compound & space group & system & theory & remark & result \\
\hline
rhombohedral Bi & R-3m, No. 166 & (11-20) surface plane, 11.3 Å thin film & DFT-PBEsol & doubtful & DOS near E_F (about ±0.2 eV) 0.113 states/eV per atom \\
TiSiC2 & P63mc & neutral C-on-Si antisite, 32-atom cell & B3LYP & - & calculated widest gap in the density of states around E_F 2.138 eV; calculated energy of the lowest unoccupied state relative to the highest occupied state 2.138 eV \\
AuCu3-type LaPd3 & - & (111) surface plane, 7.2 Å thin film & DFT-PBEsol & - & average distance from each atom to its closest neighbor 2.865 Å; slab thickness d between the centres of the outermost atoms 5.105 Å; shortest nearest-neighbor distance 2.844 Å \\
orthorhombic GeSe2 & Fdd2, No. 43 & - & DFT (LDA) & - & CBM effective mass 1.03 m₀ \\
alpha-Co2Si & - & (100) surface plane, 4.8 Å thin film & MACE-MPA-0 (machine-learned potential) & - & surface energy σ 2.19 J m-2 \\
FeB-type HfSi & Pnma, No. 62 & (100) surface plane, 3.4 Å thin film & PET-MAD-S 1.6 (machine-learned potential) & - & surface energy σ 2.58 J m-2 \\
CdMnTe2 & P3m1 & (11-20) surface, 9.0 Å film & DFT-PBEsol & not the ground state & ionisation energy 4.81 eV \\
monoclinic Ge3SSeTe & Cm, No. 8 & (010) surface plane, 4.0 Å thin film & DFT-r2SCAN & - & EA 4.13 eV \\